Calculated properties

Pt2Al3 in P-3m1, free-standing 0.49 nm diameter [2-1-10] nanowire, 5 atoms per repeat, as Al3Pt2 | r²SCAN (remark: this method missed its lab check on elements' work functions; partly reconstructed from the ideal cut) | Φ: 4.07 eV
atomic-C-covered Al-terminated D023-ZrAl$_{3}$(110) surface, 1.47 nm² of surface per periodic cell | rev-vdW-DF2 (remark: lies above a mixture of thinner and denser layers in rev-vdW-DF2) | electron work function at a surface coverage of 2.0 nm⁻²: 4.35 eV
an adlayer of atomic F on Rh(100), 1.16 nm² cell | rev-vdW-DF2 (remark: a forced packing, past saturation) | electron work function at a surface coverage of 18.9 nm⁻²: 8.34 eV | Bader net charge per adsorbed species (mean) at 18.9/nm²: -0.45 e
adlayer of CuCp on Al/Cu-terminated θ-CuAl2(101), 1.88 nm² of surface per periodic cell | rev-vdW-DF2 | electron work function at a surface coverage of 0.5 nm⁻²: 4.30 eV | Bader net charge per adsorbed species (mean) at 0.5/nm²: -1.32 e | electron work function at a surface coverage of 1.1 nm⁻²: 4.08 eV | Bader net charge per adsorbed species (mean) at 1.1/nm²: -1.34 e | electron work function at a surface coverage of 2.7 nm⁻²: 4.04 eV | Bader net charge per adsorbed species (mean) at 2.7/nm²: -1.21 e
16.4 Cl atoms nm⁻² on initially bare CoSi$_{2}$(111) ending in a Si-Co-Si trilayer, simulation cell with a 1.10 nm² cross-section parallel to the surface | RPBE//r²SCAN+rVV10 (remark: a rebuilt layer, which a real surface needn't reach; r2SCAN+rVV10's magnetism here may be an artefact) | electron work function: 5.61 eV | ΔΦ relative to the unmodified surface: 0.56 eV
TiSi$_{2}$ in Fddd, freestanding 0.87-nm-thick (111)-oriented thin film, a < b < c setting, 14 atomic layers, Si-terminated on both faces with the cut 0.28 Å above the next Si layer, ordered N adlayer of 4.4 atoms/nm² on the top face | RPBE on rescaled r²SCAN geometries (remark: this method missed its lab check on elements' work functions) | mean work function φ (upper and lower surfaces): 4.74 eV
Ta$_{2}$Si in I4/mcm, freestanding 0.39-nm-thick (101)-oriented thin film, 6-atomic-layer slab, Ta-terminated on both sides, unrelaxed spacing of 0.34 Å to the subsurface Si layer | RPBE on rescaled r²SCAN geometries (remark: this method missed its lab check on elements' work functions) | Φ: 4.01 eV
initially bare Al(100), after adsorbing 6.3 N per nm², 1.27 nm² cell | rev-vdW-DF2//r²SCAN+rVV10 (remark: a rebuilt layer, which a real surface needn't reach; r2SCAN+rVV10 missed its lab check on level shifts) | electron work function: 3.99 eV | ΔΦ relative to the unmodified surface: -0.45 eV
an adlayer of N(CH3)2 on Al/Ru-terminated RuAl(110), 1.01 nm² cell | rev-vdW-DF2 | electron work function at a surface coverage of 1.0 nm⁻²: 4.33 eV | Bader net charge per adsorbed species (mean) at 1.0/nm²: -0.63 e | electron work function at a surface coverage of 2.0 nm⁻²: 3.95 eV | Bader net charge per adsorbed species (mean) at 2.0/nm²: -0.65 e | electron work function at a surface coverage of 3.0 nm⁻²: 3.61 eV | Bader net charge per adsorbed species (mean) at 3.0/nm²: -0.67 e
layer of adsorbed CN on the Al/Cu-terminated (001) facet of η2-CuAl (lattice axes ordered b < c < a), 1.23 nm² of surface per periodic cell | rev-vdW-DF2 (remark: the surface itself rearranges) | electron work function at a surface coverage of 5.7 nm⁻²: 5.09 eV | Bader net charge per adsorbed species (mean) at 5.7/nm²: -1.06 e
AlTi in P4/mmm, freestanding 1.83-nm-thick (110)-oriented thin film, 13 atomic monolayers, Al termination top and bottom, 4-atom cell indexing | PBEsol on rescaled r²SCAN geometries (remark: this method missed its lab check on elements' work functions) | Φ: 4.18 eV
adlayer of MoCp on Mo(110), 1.12 nm² of surface per periodic cell | rev-vdW-DF2 (remark: a lone adsorbate has a lower form) | electron work function at a surface coverage of 0.9 nm⁻²: 4.47 eV | Bader net charge per adsorbed species (mean) at 0.9/nm²: 0.05 e
ZrSi$_{2}$ in Cmcm, free-standing wire, 0.93 nm across and running along [100],, 15-atom Zr$_{5}$Si$_{10}$ repeat unit | r²SCAN (remark: this method missed its lab check on elements' work functions; partly reconstructed from the ideal cut; magnetic here, unlike the bulk, perhaps spuriously) | Φ: 3.83 eV
AlNb$_{3}$ in Pm$\bar{3}$n, free-standing wire, 1.02 nm across and running along [100],, 24-atom Al$_{6}$Nb$_{18}$ repeat unit | PBEsol on rescaled r²SCAN geometries (remark: this method missed its lab check on elements' work functions) | Φ: 3.97 eV
Co in P6$_{3}$/mmc, freestanding 0.79-nm-thick (0001)-oriented thin film, slab of 4 atomic layers, ordered F adlayer (9.6 atoms/nm²) on the top surface | PBEsol (remark: this method missed its lab check on elements' work functions) | mean work function φ (upper and lower surfaces): 5.53 eV
initially unpassivated ZrN(100) with sulfur adsorbed to an areal density of 4.8 atoms/nm², simulation cell with a 0.84 nm² cross-section parallel to the surface | RPBE//r²SCAN+rVV10 (remark: a rebuilt layer, which a real surface needn't reach) | electron work function: 5.07 eV | ΔΦ relative to the unmodified surface: 2.94 eV
P adlayer on the Al-terminated NiAl(100) surface, 1.0 nm² of surface per periodic cell | rev-vdW-DF2 (remark: at best metastable in rev-vdW-DF2) | electron work function at a surface coverage of 16.1 nm⁻²: 4.79 eV | Bader net charge per adsorbed species (mean) at 16.1/nm²: -0.42 e
initially bare Ir(100), after adsorbing 6.8 Cl per nm², 1.18 nm² cell | rev-vdW-DF2//r²SCAN+rVV10 (remark: r2SCAN+rVV10 missed its lab check on level shifts) | electron work function: 5.49 eV | ΔΦ relative to the unmodified surface: -0.32 eV
S-covered Au(100) at a coverage of 17.8 S atoms/nm², starting from the clean surface, simulation cell with a 1.34 nm² cross-section parallel to the surface | r²SCAN+rVV10 (remark: a rebuilt layer, which a real surface needn't reach; this method missed its lab check on level shifts) | electron work function: 5.99 eV | ΔΦ relative to the unmodified surface: 0.87 eV
clean (100) surface of cubic TaN after uptake of 5.2 O atoms/nm², simulation cell with a 0.77 nm² cross-section parallel to the surface | RPBE//r²SCAN+rVV10 (remark: a rebuilt layer, which a real surface needn't reach; the starting surface has a lower form) | electron work function: 4.25 eV | ΔΦ relative to the unmodified surface: 1.31 eV